Calculations on Cd$_{4}$Mg$_{11}$Te$_{16}$Tl$_{2}$ (space group Cm) with r²SCAN yield a G of 13 GPa and an E-modulus of 34 GPa.
With r²SCAN+rVV10, we obtain for F$_{8}$Ga$_{3}$Rb (space group P$\bar{1}$) a theoretical density of 3.70 g/cc, an energy relative to the most stable decomposition products of 109 meV atom⁻¹ and an E$_{coh}$ per atom of 4.15 eV/atom.
Calculations on Cd$_{3}$Hf$_{5}$O$_{13}$(0001) (space group R$\bar{3}$) with r²SCAN yield a surface energy of 1.11 J/m².
With r²SCAN, we obtain for Ti2FeNi13Zn8Ga2Al4 (space group Amm2) a bulk modulus B of 160 GPa.
With r²SCAN+rVV10, we obtain for Ca$_{7}$Mg$_{2}$Sb$_{2}$Te$_{6}$(01$\bar{1}$5) (space group P$\bar{3}$m1) a surface energy of 0.48 J/m².
Calculations on F$_{8}$NiSn (space group P$\bar{1}$) (temperature: 400, phases: crystal) with r²SCAN+rVV10 yield a mean atomic volume of the crystalline phase from first-principles MD at 400 K of 12.44 Å³/atom.
With r²SCAN, we obtain for Cu$_{2}$In$_{3}$Mn$_{2}$(001) (space group Pnma) a surface energy of 0.80 J/m².
Calculations on ordered Mg$_{0.5}$Zn$_{0.5}$Al$_{2}$As$_{2}$Te (space group Pmc2$_{1}$) with r²SCAN yield an E$_{f}$ of -0.63 eV/atom.
Calculations on the (211) surface of Os2VGe (space group Fm-3m) with r²SCAN+rVV10 yield a surface energy of 2.46 J/m².
With GGA-PBEsol, we obtain for anti-CdI2-type dititanium monoxide(01$\bar{1}$1) (space group P$\bar{3}$m1) a surface energy of 1.78 J/m².
Calculations on AsCsS$_{5}$Se (space group P2$_{1}$/m) with r²SCAN+rVV10 yield a net spin moment of 0.00 μ_B/atom.
Calculations on CsBa2PCl2 (space group P63/mmc) with r²SCAN+rVV10 yield a G of 14 GPa and an E-modulus of 35 GPa.
Calculations on KCu3O4 (space group P4/mmm) with r²SCAN+U+rVV10 yield a net spin moment of 0.00 μ_B/atom.
Calculations on Ag$_{6}$F$_{36}$TlV$_{5}$ (space group C2/m) with r²SCAN (remark: the magnetic order is undecided) yield a maximum local magnetic moment of 0.51 Bohr magnetons and a saturation magnetisation μ_0M_s of 0.03 T.
Calculations on CaS$_{4}$Sc$_{2}$ (space group Pnma) with r²SCAN yield a G of 41 GPa and an E-modulus of 104 GPa.
With r²SCAN+rVV10, we obtain for Ba$_{5}$F$_{12}$K$_{2}$ (space group R$\bar{3}$m) an E$_{f}$ of -3.93 eV/atom.
With r²SCAN, we obtain for Er$_{2}$RhSi$_{3}$(10$\bar{1}$2) (space group P6$_{3}$/mmc) a WF of 3.38 eV.
With r²SCAN+rVV10, we obtain for AsInSe$_{3}$ (space group P2$_{1}$/m) a G of 19 GPa and an E-modulus of 49 GPa.
With r²SCAN, we obtain for TiBe2C2 (space group Pnnm) a G of 128 GPa and an E-modulus of 293 GPa.
Calculations on AlMoSb11As11Te36 (space group P1) with r²SCAN+rVV10 yield a V/N of 31.3 Å³/atom.
With r²SCAN+rVV10, we obtain for the (211) surface of Pd3Pb3Bi4 (space group I-43d) a surface energy of 0.62 J/m².
Calculations on a H$_{\mathrm{i}}$ center in AlBe$_{2}$Cu$_{3}$Hg$_{2}$In$_{2}$Te$_{10}$ (space group C2) with r²SCAN, against HSE06's band edges yield a donor transition level below the conduction band minimum of 0.76 eV, an energy of the defect's acceptor level (E$_{VBM}$ = 0) of 0.72 eV, an energy separation between the deepest defect level and the nearest band edge of 0.72 eV and a H⁺ interstitial formation energy at the valence band edge of 1.17 eV.
With r²SCAN, we obtain for BaSc6Se9 (space group P-62m) a theoretical density of 4.34 g/cc, an energy relative to the most stable decomposition products of 30 meV atom⁻¹, an E$_{coh}$ per atom of 5.06 eV/atom and a N(E$_{F}$) of 0.38 per eV per atom.
Calculations on Cs$_{4}$Se$_{3}$Zn (space group P2$_{1}$/m) with r²SCAN+rVV10 yield a calculated band gap E$_{g}$ of 2.32 eV.